compound & space group & theory & C$_{abs}$/V of a small sphere in water (400–700 nm) [μm²/μm³] & C$_{abs}$/V of a small sphere in water (700–1350 nm) [μm²/μm³] \\
\hline
Y2AuIn & P4/mmm & r2SCAN meta-GGA & 17 & 5.9 \\
rhombohedral YbBaPBr & R3m & r²SCAN+rVV10 & 7.7 & 4.9 \\
MgTa3Ru4 & Pmmm & r2SCAN meta-GGA & 7.5 & 3.9 \\
orthorhombic Ga$_{4}$Mg$_{2}$Sr & Immm & r2SCAN meta-GGA & 14 & 8.2 \\
hexagonal ZnHf$_{6}$Sb$_{2}$ & P-62m & r2SCAN meta-GGA & 14 & 4.3 \\
tetragonal PtNi$_{9}$Ge$_{2}$ & P4/mmm & r2SCAN meta-GGA & 16 & 3.4 \\
monoclinic GaPdMg$_{3}$ & Pm & r2SCAN meta-GGA & 12 & 3.3 \\
L12 Pb$_{3}$La & - & r2SCAN meta-GGA & 14 & 3.1 \\
orthorhombic Au$_{10}$Ag$_{2}$Ca & Fmmm & r2SCAN meta-GGA & 30 & 2.9 \\
Pd4In3Sn & Im-3m & r2SCAN meta-GGA & 26 & 4.7 \\
cubic AlZnScLa & F-43m & r2SCAN meta-GGA & 13 & 4.3 \\
monoclinic AgCu$_{2}$Ca$_{2}$ & C2/c & r2SCAN meta-GGA & 37 & 4.6 \\